Calculated properties

monoclinic Gd3SbO3 [C2/m] was studied in r²SCAN (remark: the magnetic order is undecided), where its max. atomic moment equals 6.86 μ_B.
Within r2SCAN+U, orthorhombic cobalt(III) fluoride (CoF3) [C222_1] is found to have a max. atomic moment of 3.11 μ_B, a volume magnetization μ_0M of 0.00 T and a min(E_non-FM) − E_FM of -110 meV per magnetic atom. Measurements on CoF3 (R-3c) find an ordered moment of 4.4 μB (for Co, 4.2 K).
Within r2SCAN+U, monoclinic manganese trifluoride (MnF3) [C2/c] is found to have a max. atomic moment of 3.30 μ_B, a volume magnetization μ_0M of 0.93 T and a min(E_non-FM) − E_FM of 8 meV per magnetic atom. When it is measured, the ordered moment is 4 μB (monoclinic, for Mn, neutron diffraction).
Within r²SCAN, tetragonal IrFe [P4/nmm] is found to have a max. atomic moment of 3.00 μ_B, a volume magnetization μ_0M of 0.00 T, a Fermi-level spin polarization magnitude of 0.0 % and a min(E_non-FM) − E_FM of -26 meV per magnetic atom.